r2SCAN meta-GGA predicts that PtAl2 in Fm-3m (fluorite-type structure, under a constant hydrostatic tension of 2 GPa, in shear on (001) along [110], other stresses relaxed, stress and strain counted from the hydrostatic state) (remark: not checked against measurements; approximate; only a few wavevectors were tested) has a true stress at the first instability (by a soft phonon) of 5.25 GPa and an engineering shear strain at the first instability of 11.0 %.